Computed values

## calcite-type VBO3 [R-3c], transition: Curie
HSE06 fit to orders, Monte Carlo results
Curie temperature from HSE06 energy mapping: 27 K
measured: Curie temperature 32.5 K (calcite type)